Simulation summary

Pb3Sn2S5 (C2/m), Se substituting for S (site 1 of 3), 1 in 15 by GGA-PBEsol (remark: doubtful: the k-mesh, or the interpolation on it, may be too coarse) -> energy of substitution 0.0 eV